Simulation summary

Formula  System  Theory  Remark  A_iso(²⁹Si) [MHz]  Anisotropic ²⁹Si hyperfine constant b (A∥ = a + 2b) [MHz]
Si  aluminum–gallium complex (Al_Si–Ga_Si), charge -1, spin 1/2, about C3v symmetry, nucleus: Si with 4 Si at 2.35 to 2.36 Å, 7.85 Å from the atom with the most spin, mean of 3 alike  HSE06  the isotropic part lacks core polarization  -5.68  -1.30